HSE06 on r2SCAN geometries (VASP) gives Mn_Ga at the (111) extrinsic stacking fault in cubic GaAs (gallium monoarsenide) (F-43m) (net charge -1 e) (remark: not checked against measurements; uncertain by about 0.005 eV from the potential step across the fault) a dopant segregation energy at the site closest to the fault plane, taken from the side of the polar fault with the lower dopant energy, negative values meaning segregation is favored of -0.004 eV and a minimum segregation energy over sites near the planar fault, for the side of the polar fault on which the defect has the lower energy, negative if bound to the fault of -0.020 eV. RPBE on r2SCAN geometries predicts that He in an interstitial site at the coherent twin boundary with (111) twin plane in cubic Rh (elemental rhodium) (Fm-3m) (remark: not checked against measurements) has a segregation energy at the lowest-energy site in the fault (negative = bound) of -0.137 eV. RPBE on rescaled rev-vdW-DF2 geometries gives fluorine replacing one silicon atom in the outermost layer of the (0001) surface of Ti5Si3 terminated by silicon and titanium (F displaced from the lattice site after relaxation) (remark: the same calculation in rev-vdW-DF2 missed its lab check on pure metals; metastable, as the impurity lies over 1 eV lower away from the site; reference state: run without spin, though it may be magnetic) a segregation energy E_seg with respect to the same type of site at a depth of 5.1 Å (negative if this site is favoured) of -2.28 eV. PBEsol on r2SCAN geometries predicts that Ti substituting for Zr at the I2 intrinsic stacking fault on (0001) in hexagonal Zr (zirconium) (P63/mmc) (remark: not checked against measurements) has an E_seg at the site nearest the fault plane, negative for binding of 0.000 eV and a segregation energy at the lowest-energy site near the fault (negative = bound) of -0.025 eV. HSE06 on r2SCAN geometries predicts that selenium on the nitrogen site at the (10-10) inversion domain boundary (IDB*) in hexagonal GaN (gallium mononitride) (P63mc) (net charge +1 e) (remark: not checked against measurements) has an E_seg at the site nearest the fault plane, negative for binding of 0.089 eV and a segregation energy at the lowest-energy site near the fault (negative = bound) of -0.081 eV. PBEsol on rescaled r2SCAN geometries (VASP) predicts that Te_Sb at the ISF on the (111) plane in cubic AlSb (aluminium antimonide) (F-43m) (net charge +1 e) (remark: not checked against measurements; uncertain by about 0.005 eV from the potential step across the fault) has a dopant segregation energy at the site closest to the fault plane, taken from the side of the polar fault with the lower dopant energy, negative values meaning segregation is favored of -0.007 eV. r2SCAN+rVV10 on rescaled rev-vdW-DF2 geometries predicts that Ta in place of one Si atom 3.0 Å below the Co/Si-terminated CoSi(100) surface (remark: the same calculation in rev-vdW-DF2 missed its lab check on pure metals; the slab may have a lower magnetic state) has a segregation energy E_seg with respect to the same type of site at a depth of 4.4 Å (negative if this site is favoured) of -0.10 eV. PBEsol on r2SCAN geometries predicts that N substituting for P at the (110) antiphase boundary in cubic InP (indium monophosphide) (F-43m) (after in-plane rigid-body translation from the ideal configuration, in the 0 charge state) (remark: not checked against measurements; the reference site may not be converged) has an E_seg at the site nearest the fault plane, negative for binding of 0.068 eV and a segregation energy at the lowest-energy site near the fault (negative = bound) of -0.159 eV. PBEsol on rescaled r2SCAN geometries (VASP) predicts that Nb_Sc at the (111) CTB in cubic Al3Sc (scandium trialuminide) (Pm-3m) (mirror twin) (remark: not checked against measurements; the reference site may not be converged) has an E_seg at the site nearest the fault plane, negative for binding of 0.092 eV and a segregation energy at the lowest-energy site near the fault (negative = bound) of 0.000 eV. BEEF-vdW on rescaled rev-vdW-DF2 geometries gives Mo in place of one Si atom in the top plane of the Si-terminated MnP-type RhSi(011) surface (axes b < a < c) (remark: the same calculation in rev-vdW-DF2 missed its lab check on pure metals; magnetic, but relaxed without spin; reference state: a whole plane shifted sideways, so it may depend on the slab's size) a segregation energy E_seg with respect to the same type of site at a depth of 4.2 Å (negative if this site is favoured) of -0.18 eV. r²SCAN predicts that Ge_Cu at the (111) extrinsic stacking fault in cubic Cu (copper) (Fm-3m) (remark: not checked against measurements) has an E_seg at the site nearest the fault plane, negative for binding of -0.093 eV. PBEsol on r2SCAN geometries gives Ca_Ga at the (111) CTB in cubic GaSb (gallium(III) antimonide) (F-43m) (rotation twin, q = -1) (remark: not checked against measurements) a dopant segregation energy at the site closest to the fault plane, taken from the side of the polar fault with the lower dopant energy, negative values meaning segregation is favored of -0.065 eV and a minimum segregation energy over sites near the planar fault, for the side of the polar fault on which the defect has the lower energy, negative if bound to the fault of -0.077 eV. HSE06 on r2SCAN geometries predicts that I substituting for O at the I2 intrinsic stacking fault on (0001) in hexagonal ZnO (zinc monoxide) (P63mc) (net charge +1 e) (remark: not checked against measurements) has a dopant segregation energy at the site closest to the fault plane, taken from the side of the polar fault with the lower dopant energy, negative values meaning segregation is favored of -0.088 eV. HSE06 on r2SCAN geometries predicts that S_C at the (111) extrinsic stacking fault in cubic SiC (carborundum) (F-43m) (net charge 0 e) (remark: not checked against measurements; the cell has little or no gap; the charge may not stay on the guest) has an E_seg at the site nearest the fault plane, negative for binding of 0.826 eV and a segregation energy at the lowest-energy site near the fault (negative = bound) of 0.546 eV. HSE06 on r2SCAN geometries (VASP) predicts that Sb_Ge at the ISF on the (111) plane in cubic Ge (germanium) (Fd-3m) (net charge +1 e) (remark: not checked against measurements) has an E_seg at the site nearest the fault plane, negative for binding of -0.059 eV. r²SCAN gives S on Ir's site at the top of the slip by 1/6[11-2] on (111) in Ir (Fm-3m) (remark: not checked against measurements; a lower structure may be missing) an E_seg at the site nearest the fault plane, negative for binding of -0.594 eV and a change in fault energy per 1% of sites, estimated for a dilute random solid solution of -43.9 mJ/m².